Simulation summary

| formula | space group | system | method | remark | result |
|---|---|---|---|---|---|
| nitrogen on the oxygen site near the interface of a-HfO2 on a-In2O3 | - | 0.6 Å into the amorphous In2O3 from interface 1 | HSE | one site in one model; one charge is only metastable; the glass itself may hold the carrier; includes a wider rearrangement of the stack; a lower state of another sort isn't counted; this method missed its lab check | thermodynamic transition level ε(+5/+4) relative to the valence band maximum of amorphous In2O3 2.21 eV; thermodynamic transition level ε(+5/+2) relative to the valence band maximum of amorphous In2O3 2.17 eV |
| hydroxylated (101) surface of α-cristobalite SiO2, 4.9 OH nm⁻², all single silanols | - | reaction O-SiHMe2* + O3 → O-SiHMe(OOOMe)* (oxidant's insertion; following O-H* + SiH2Me2 → O-SiHMe2* + H2; the grafted Si is bonded to one O of the surface), 1.63 nm² cell | RPBE//r2SCAN+rVV10 | not checked against measurements; other bonds change too | energy of the product relative to the separated reactants -2.16 eV |
| the gas-phase reaction Ru(C2H5)Cp(CO)2 + Si(OH)2(OSiH3)2 → Ru(OSi(OH)(OSiH3)2)Cp(CO)2 + C2H6 | - | second reactant: a molecular model of a geminal silanol; surface modeled: silica | ωB97M-V//ωB97X-D3(BJ) | not checked against measurements | ΔH_rxn at 298 K -31.2 kJ mol⁻¹; Δ_rG(100 °C, 1 bar) -12.8 kJ mol⁻¹; Δ_rG(200 °C, 1 bar) -7.2 kJ mol⁻¹; Δ_rG(300 °C, 1 bar) -1.4 kJ mol⁻¹; Δ_rG(400 °C, 1 bar) 4.5 kJ mol⁻¹ |
| orthorhombic Ta2Bi2SrO9 | Cmc21 | substitutional sodium on the strontium site (NaSr) | HSE | - | closest sodium–oxygen distance, charge state +1 2.46 Å; off-center displacement of Na (charge state +1) 0.14 Å; closest sodium–oxygen distance, charge state -1 2.54 Å; off-center displacement of Na (charge state -1) 0.07 Å |
| bare CaO(100) | - | reaction Ca* + TiF4(g) → [1 Ti in Ca's place, with 2 F adsorbed]* + CaF2(g) at a top Ca atom (originally bonded to 5 O), 1.37 nm² cell | r2SCAN+rVV10 | not checked against measurements | reaction energy of the conversion -0.10 eV |
| reaction Ir(Me-amd)(CO)2* → Ir(CO)2* + Me-amd* on Ir(111) precovered with 1.9 Me-amd per nm² | - | 1.61 nm² cell, Me-amd: N,N'-dimethylacetamidinate | r2SCAN+rVV10//rev-vdW-DF2 | the same calculation in rev-vdW-DF2 missed its lab check on clean surfaces' barriers; DFT didn't follow the whole path | transition-state energy relative to the adsorbed reactant 0.32 eV; saddle-point energy with respect to the gaseous reactant -3.44 eV; TS energy shift, covered minus clean surface, gas-referenced 0.27 eV |
| initially bare rutile SnO2(110), after adsorbing 0.8 HF per nm² | - | 1.29 nm² cell | HSE06//r2SCAN+rVV10 | sensitive to the slab's thickness | VBM of the upper half of the slab vs. vacuum -8.71 eV; vacuum-referenced CBM projected on the upper half of the slab -6.23 eV |
| zinc-blende ZnS | - | substitutional cadmium on the zinc site (CdZn) | r2SCAN with HSE06 band edges | - | only thermodynamically stable charge state 0.00 e |
| ZrHfO4 | Pc | fluorine–titanium complex (FO–TiHf), polar orthorhombic phase, Hf and Zr in alternate (001) planes, charge -1, spin 1, on the O site with 2 Hf and 1 Zr at a mean 2.11 Å, about C1 symmetry, nucleus: Zr with 7 O at 2.05 to 2.26 Å, 3.89 Å from the atom with the most spin | DD-PBE0 on HSE06 geometries | not checked against measurements; the sign means little, as η is near 1 | ⁹¹Zr quadrupole coupling constant C_Q 15.5 MHz |
| the aqueous cleavage of the Si-O bond of Si-OH at a corner of the cage Si4O6, whose other corners bear H (a cluster model of SiO2) by OH⁻ | - | 3 further explicit waters, etchant at 1 mol/L, associative path | LC-ωPBE-D3(BJ)/SMD//B3LYP-D4 | this method missed its lab check | effective activation Gibbs energy at 25 °C (maximum rise above the lowest preceding minimum, reactants included) 62.6 kJ mol⁻¹; per-bond log10 TST rate (rate in s⁻¹) for 1 M etchant at T = 25 °C 1.8 |
| a-HfAl2O5 | - | reaction Al-O + H2 → Al-H + H-O of one molecule with one Al-O bond, at one 1.82 Å bond picked as typical, with the attacked Al bonded to 5 O, and the leaving O to 3 Al at angles of 98° and 132° to the bond | r2SCAN on r2SCAN+rVV10 geometries | the same calculation in r2SCAN+rVV10 missed its lab check on reaction energies; a learned potential made the glass; other bonds change too; the search is unsure in glasses with a metal; the attacked bond doesn't fully break | reaction energy ΔE referenced to the isolated molecule and the bare glass, negative if favorable 1.65 eV |
| wurtzite GaN | P63mc | S on N's site next to interstitial F, charge 0, Cs symmetry | r²SCAN | - | ⟨d(F–Ga)⟩ over 2 Ga neighbors of the defect F 1.983 Å; total spin moment m_spin 0 Bohr magnetons |
| cubic CaF2 | - | lanthanum–vacancy complex (LaCa–VCa), in its lowest form at each charge | HSEsol | the supercell may bias an open shell's anisotropy; not checked against measurements | algebraically smallest eigenvalue of P_ij, the elastic dipole tensor, in the 0 charge state (positive if the crystal expands) 6.4 eV; P_2 (q = 0), elastic dipole tensor eigenvalue with P_1 ≤ P_2 ≤ P_3 (positive for expansion) 8.9 eV; highest principal component of the elastic dipole tensor, P_max (charge state 0, positive for expansion of the host) 10.6 eV |
| Pt(CH3)3Cp adsorbed on Si-terminated PtSi(011) (axes b < a < c) precovered with 3.8 N(CH3)2 per nm² | - | 1.58 nm² cell | rev-vdW-DF2 | this method missed its lab check on clean surfaces; it binds differently on the clean surface | coverage-induced change in adsorption energy from the clean surface (positive if weaker) 0.32 eV |
| SiH3N(CH3)2 on the Co/Si-terminated CoSi(100) surface at an initial Si adatom coverage of 13.7 nm⁻² | - | 1.17 nm² cell | rev-vdW-DF2 | - | minimum bond length from adsorbed-species nitrogen to surface silicon 2.03 Å; intra-adsorbate C–N bond length 1.49 Å; intra-adsorbate N–Si bond length 1.84 Å; longest intra-adsorbate Si-H bond length 1.50 Å |
| the reaction CN* → C* + N* on Al/Cu-terminated η2-CuAl(001) (axes b < c < a) | - | - | harmonic transition-state theory on RPBE//rev-vdW-DF2 | - | log10 of the forward rate coefficient in s⁻¹ at 200 °C -19.1; log10 of the forward rate coefficient in s⁻¹ at 300 °C -13.7; log10 of the forward rate coefficient in s⁻¹ at 400 °C -9.8; log₁₀(k_−1/s⁻¹), reverse step, per site with θ = 1 for each reacting adsorbate, T = 300 °C -3.7 |
| gaseous MoEt | - | name: ethylmolybdenum | binary-encounter-Bethe (BEB) theory on G0W0 levels//ωB97X-D3(BJ) | not checked against measurements | Maxwellian EII rate coefficient at kT_e = 2 eV 1.4e-15 m³/s; Maxwellian EII rate coefficient at kT_e = 3 eV 7.5e-15 m³/s; Maxwellian EII rate coefficient at kT_e = 5 eV 3.4e-14 m³/s; Maxwellian EII rate coefficient at kT_e = 10 eV 1.3e-13 m³/s |
| InP | F-43m | PKA on the P sublattice, bonded to 4 In, 144-atom cell at 0 K, kicked about 3° off [-1-1-1], 3° from pointing at a bonded neighbour, on a line that passes 0.1 Å from the In atom 2.5 Å ahead, one trajectory after a recoil of 17.2 eV | HSE06 on r2SCAN geometries | not checked against measurements | stored energy E_stored of the displacement damage after structural relaxation 5.64 eV |
| amorphous In-Ga oxide (In:Ga = 2:1) | - | 13 O atoms (those within 4 Å of the defect) at an O vacancy (charge 0; the missing O was bonded to 2 In and 1 Ga; nearest metals In at 1.7 Å, In at 1.9 Å, Ga at 2.0 Å, In at 3.6 Å and In at 3.8 Å) | r²SCAN | not checked against measurements; a learned potential made the glass | initial-state ⟨E_B(defect) − E_B(no defect)⟩ for the O 1s level of the same atoms -0.01 eV |
| amorphous Ga-Zn oxide (Ga:Zn = 1:2) | - | Ga atom (neighbours O at 1.83, 1.83, 1.87 and 1.89 Å; nearest metal Ga at 2.93 Å; 4.3 Å from the defect) at an O vacancy with one H 2.9 Å away (charge 0; as H on metal; the missing O was bonded to 1 Ga and 3 Zn; the metals nearest to the vacant site are Zn at 1.7 Å, Zn at 1.9 Å, Ga at 3.4 Å, Zn at 3.4 Å and Ga at 3.6 Å) | HSE06 on r2SCAN geometries | not checked against measurements; a learned potential made the glass; this method's Ga and In couplings were 30 to 70% too small in two measured radicals; the isotropic part lacks core polarization; this form is never the stable one in HSE06 | isotropic ⁶⁹Ga hyperfine interaction A_iso 20.2 MHz; principal hyperfine parameter A_ii(⁶⁹Ga), smallest by absolute value 19.6 MHz; intermediate-magnitude principal value of the ⁶⁹Ga hyperfine tensor 19.9 MHz; largest-magnitude principal component of the gallium-69 hyperfine interaction 21.0 MHz |
| clean MgO(100) surface | - | Mo atom (bonded to 6 C) of intact adsorbed Mo(CO)6, coverage 0.71 per nm² | HSE06 ΔSCF on r2SCAN+rVV10 geometries | not checked against measurements; a bond of the surface opens; less sure for a transition metal in a compound | Mo 3d5/2 binding energy shift referenced to Mo bonded to 6 C in gaseous molybdenum hexacarbonyl -2.11 eV |
| cubic Sc2O3 | Ia-3 | Al on Sc's site next to a vacancy of O, in its lowest form at each charge | DD-r2SCAN | not checked against measurements | relaxation volume for q = +1, E_F at the VBM -7.3 Å^3; relaxation volume ΔV_rel of the +1 charge state, Fermi energy at the conduction band edge -6.0 Å^3 |
| Si(100)-(2×1) with the dangling bond of every dimer atom saturated by one H | - | Mn atom (in C7H9Mn; bonded to 5 C, and to Si of the surface) of the adsorbed product of the step Si-H* + Mn(EtCp)2 → Si-Mn(EtCp)* + EtCpH, coverage 0.85 per nm² | r2SCAN ΔSCF on r2SCAN+rVV10 geometries | its lab check passed, but had no case like this; its calibration, in a metal, may not carry over; the product may have lower forms; less sure, as electrons probably drifted into a level that the hole pulls down; about the mean of a spin-split line; less sure for a transition metal in a compound | Mn 2p3/2 binding energy (referenced to the vacuum level of the adsorbate-free surface, calibrated to one measured line) 645.40 eV |
| an O vacancy in amorphous In-Mg oxide (In:Mg = 5:1) | - | mean over 11 sites with 3 In + 1 Mg around the O site, Fermi level at the conduction band minimum, against ½O2 | HSE | a learned potential made the glass; not checked against measurements; some of its traps are shallow in r2SCAN, and may ionise in a larger cell | defect formation energy E^f[X^q] for q = 0 3.43 eV |
| FeSi-type RuSi | - | palladium interstitial (Pd_i) | r2SCAN with HSE06 band edges | an unsure finite-size correction; a lower state may be missing; spin-orbit coupling matters here, and is left out; less sure for a partly filled d or f shell; this method missed its lab check | (0/1-) charge transition level above the VBM 0.48 eV; (0/1-) charge transition level below the CBM 0.26 eV |
| ferroelectric LiNbO3 | R3c | Ag on Nb's site, with the pure elements as reservoirs | HSE | a hybrid suits this metal reservoir poorly; not checked against measurements | midgap formation energy 11.86 eV; stable charge state q at midgap E_F -3 e; defect formation energy at the valence band maximum (q = +5) 7.93 eV; defect formation energy at the valence band maximum (q = +4) 8.43 eV; defect formation energy at the valence band maximum (q = +3) 9.42 eV; defect formation energy at the valence band maximum (q = 0) 13.93 eV |
| a-GaZnO (Ga:Zn = 2:1) | - | O atom (bonded to 2 Ga and 1 Zn; 2.66 Å from the defect) at an O vacancy with one H 3.6 Å away (charge -1; as H on metal; the missing O was bonded to 2 Ga and 1 Zn; the metals nearest to the vacant site are Ga at 1.5 Å, Ga at 1.6 Å, Zn at 2.1 Å, Ga at 3.2 Å and Ga at 3.2 Å) | HSE06 on r2SCAN geometries | such values missed their lab check; a learned potential made the glass; metals trap two of the electrons; includes a lasting rearrangement of the glass | ¹⁷O quadrupole coupling constant (C_Q) 4.89 MHz |
| H-terminated 4H-SiC(0001) (one H per top Si) with 12.2 H per nm² replaced by Cl | - | 0.98 nm² cell | r2SCAN+rVV10 | a rebuilt layer, which a real surface needn't reach; on the hexagonally stacked one of this polytype's two terraces; this method missed its lab check on level shifts | VBM of the upper half of the slab vs. vacuum -6.38 eV; vacuum-referenced CBM projected on the upper half of the slab -4.38 eV |
| Zn0.67Mg0.33O in the flat-layer P6_3/mmc-type hexagonal structure (planarity imposed), 16.7% of cation sites occupied by Ca | - | stress-free, one quasi-random Zn24Mg16Ca8O48 cell | r²SCAN | not checked against measurements | relative energy with respect to the wurtzite phase 23.8 meV per formula unit |
| elementary step SiFI* + * → SiI* + F* on Mo5Si3(110) with Si termination | - | - | rev-vdW-DF2 | not checked against measurements | Δ_rE for separately adsorbed species 0.32 eV |
| Zn3MgSe4 | P-43m | phosphorus interstitial (P_i), an ordered alloy | G0W0 from r2SCAN + r2SCAN relaxation energies | a lower state may be missing; the guest may have taken a host atom's site; a charge may not be stable; an unsure finite-size correction; the host's gap may be too narrow; not converged with the cell's size; not checked against measurements | (3+/1+) charge transition level above the VBM 0.43 eV |
| CO2 adsorbed on Al/Cu-terminated θ-CuAl2(101) | - | - | rev-vdW-DF2 | - | zero-point energy change on adsorption (ΔZPE) -0.01 eV; q_ads (Bader) -1.83 e; work function change upon adsorption at one adsorbate per 1.41 nm² 0.08 eV; largest harmonic frequency of the adsorbed species 1293 cm^-1 |